Computed values

ZrO2 with the tetragonal P42/nmc structure, lattice-matched to the polar phase's (011) plane under -1% biaxial strain, in its own preferred orientation by energy by GGA-PBEsol (remark: not checked against measurements) => average ion-clamped dielectric constant ε∞ 5.57
clean TiN(100), reaction [C2H2N3]* + Ru(EtCp)2 → EtCp* + [C2H2N3]Ru(EtCp)* (Ru(EtCp)2 = bis(ethylcyclopentadienyl)ruthenium) at a full inhibitor layer of 1,2,4-triazole (bound by triazole → C2H2N3* + ½ H2; 5.6 per nm²), 10 Pa gas pressure, 1.78 nm² cell by transition-state theory on rev-vdW-DF2//r2SCAN+rVV10 (remark: not checked against measurements; from a constrained structure, not a true saddle; the final products' energy is unknown; with estimated vibrations) => base-10 logarithm of the per-site net rate in s⁻¹ at 150 °C, assuming no competing reactions -98.9, base-10 logarithm of the per-site net rate in s⁻¹ at 250 °C, assuming no competing reactions -80.2, base-10 logarithm of the per-site net rate in s⁻¹ at 350 °C, assuming no competing reactions -67.5
amorphous InGaZnO4 of low density (4.75 g/cm³), O atom (neighbours Ga at 1.83 Å (which has 4 O), Zn at 1.94 Å (4 O), In at 2.06 Å (4 O); 2.85 Å from the defect) at an O vacancy (charge +1; the missing O was bonded to 1 In, 1 Ga and 1 Zn; nearest metals In at 1.7 Å, Zn at 1.9 Å, Ga at 2.7 Å, Zn at 2.9 Å and Zn at 3.6 Å) by HSE06 on r2SCAN geometries (remark: a learned potential made the glass; this form is never the stable one in HSE06) => s-channel spin population in the atom's projector augmented-wave sphere 0.006 electrons, p contribution to the atom's net spin in its projector augmented-wave (PAW) sphere 0.039 electrons
(2×1)-reconstructed Si(100) surface with each dimer atom capped by a single H, band of the C-C stretch of CH3 bonded to C (mixed with the rock of CH3 bonded to N; rock of CH3 bonded to C; one mode per cell) at the reacting site after the step Si-H* + Hf(NEtMe)4 → Si-NEtMe* + HfH(NEtMe)3, simulation cell of 1.2 nm² by GGA-PBEsol (remark: the product may have lower forms) => mean bond length ⟨r⟩ of the stretching bonds 1.519 angstrom
O diffusion along the coincidence interface of Rh(111) with Ta-terminated WC-type TaN(0001), surface cell ratio 16:13, misorientation 13.9°, ε1 = 1.5% and ε2 = 1.5% in TaN by GGA-PBEsol (remark: the same calculation in r2SCAN missed its lab check; an idealized interface) => migration activation energy Em of the O interstitial along [-101] 2.32 eV, migration activation energy Em of the O interstitial along [1-21] 2.32 eV
CoCp2 adsorbed on bare RuAl(110), coverage 1.00 per nm², intact by vdW-DF2 (remark: the same calculation in r2SCAN+rVV10 missed its lab check; partly dissociated, with a bond stretched by over 18%; at best metastable, as a reacted form is lower in r2SCAN+rVV10) => adsorption energy (negative if bound) -1.01 eV
clean Co(0001) surface, F atom (bonded to 3 Co of the surface; one of 3 alike) of reacted NF3 (split into N (on Co) and 3 × F (on Co)), surface coverage 1.19 nm⁻² by r2SCAN ΔSCF on r2SCAN+rVV10 geometries (remark: its lab check passed, but had no case like this; other products may be lower) => BE(F 1s) relative to the Fermi edge with single-line experimental calibration 683.78 eV
isolated neutral H–Ge diatomic system, lowest-energy electronic solution found, vs. two non-interacting atoms by scalar-relativistic r2SCAN (remark: not checked against measurements) => energy relative to the separated atoms at R = 1.2 Å -1.042 eV, energy relative to the separated atoms at R = 1.3 Å -2.053 eV
a-InGaZnO (In:Ga:Zn = 1:1:2), O atom (of a hydroxyl; neighbours Zn at 2.03 Å (which has 4 O), Zn at 2.17 Å (3 O), In at 2.22 Å (6 O); H at 0.971 Å; 0.97 Å from the defect) at interstitial H (charge -1; as a hydroxyl; nearest metals Zn at 2.3 Å, Zn at 2.4 Å, In at 2.5 Å, Zn at 2.8 Å and Zn at 3.1 Å) by HSE06 ΔSCF on r2SCAN geometries (remark: a learned potential made the glass; metals trap two of the electrons, and in HSE06 such forms are almost never as stable as charge +1; without the cell's charged background, about 0.2 eV higher per unit of positive charge) => O 1s binding energy relative to the average for oxygen in the defect-free film 1.05 eV
bare Ru(0001), reaction Ru(EtCp)2 → C14H17Ru* + H* (by C-H scission; Ru(EtCp)2 = bis(ethylcyclopentadienyl)ruthenium) at a full inhibitor layer of chlorotrimethylsilane (bound by SiMe3Cl → SiC3H8Cl* + ½ H2; 1.9 per nm²), less one molecule per cell,, 1.57 nm² cell by rev-vdW-DF2//r2SCAN+rVV10 (remark: not checked against measurements; an unconfirmed saddle; the inhibitors move aside, over an unknown barrier; the reference layer relaxed to a lower form) => ΔETS (vs. separated reactants) -0.89 eV, ETS − EIS, with the adsorbed state as initial state (IS) 0.51 eV, ΔETS = ETS(with inhibitor) − ETS(without inhibitor), best site on each surface 0.95 eV
monoclinic HfO2 (P21/c), Al on Hf's site, charge +1, spin 1, about C1 symmetry by HSE (remark: a lower, rearranged state exists) => sum of Al atomic spin populations -0.01 electrons, sum of Hf atomic spin populations -0.06 electrons, sum of O atomic spin populations 2.07 electrons
amorphous Ta2O5 with 4.7×10¹⁴ OH/cm², reaction [C4H12NSi]* + Ru(tmm)(CO)3 → [C4H12NSi]Ru(tmm)(CO)2* + CO (Ru(tmm)(CO)3 = tricarbonyl(trimethylenemethane)ruthenium) at a full inhibitor layer of bis(dimethylamino)dimethylsilane (bound by SiMe2(NMe2)2 + H* → SiC4H12N* + C2H7N; 3.1 per nm²), 10 Pa gas pressure, 1.27 nm² cell by transition-state theory on rev-vdW-DF2//r2SCAN+rVV10 (remark: not checked against measurements; one patch of a glass that a learned potential made; the slab has a lower form; with estimated vibrations) => Ea for desorption of the gaseous product (Arrhenius, 250 °C) 0.20 eV, log10 k_des (k_des in s⁻¹) for the gaseous product at 250 °C 12.2
the gas-phase reaction TeH(tBu) → TeH + tBu by ωB97M-V//PBE0-D3(BJ) (remark: spin-orbit coupling is treated only roughly) => bond dissociation enthalpy at 298 K 192.2 kJ/mol, ΔG_rxn at 298 K and 1 bar 143 kJ/mol, ΔG_rxn at 500 K and 1 bar 110 kJ/mol, ΔG_rxn at 700 K and 1 bar 78 kJ/mol
the gas-phase dissociative ionization e⁻ + YOF → YF⁺ + O + 2 e⁻ by CCSD(T)//ωB97X-D3(BJ) (remark: not checked against measurements) => 0 K thermochemical limit for the reaction 12.73 eV
Ge(110), with one H on each top Ge atom, etch step (*Ge)(*GeH)2GeH + H2O(g) + H2O(g) → (*Ge)(*GeH)2Ge(OH) + H2(g) + H2O(g) (H2O replacing H, with a second H2O as the proton's relay), 1.36 nm² cell by rev-vdW-DF2//r2SCAN+rVV10 (remark: not checked against measurements) => energy change on co-adsorbing the two unreacted molecules (negative means bound) -0.51 eV, ΔE (separated reactants → separated products) -0.10 eV, final-state energy relative to the separated reactants (products still adsorbed) -0.50 eV, combined desorption energy of the two volatile products 0.40 eV
SiHF3/Rh(111) by rev-vdW-DF2 (remark: this method missed its lab check on binding energies; some starts fell apart, so it may be short-lived) => harmonic ΔG_ads at 200 °C, 10 Pa 0.88 eV, harmonic ΔG_ads at 300 °C, 10 Pa 1.09 eV, harmonic ΔG_ads at 400 °C, 10 Pa 1.30 eV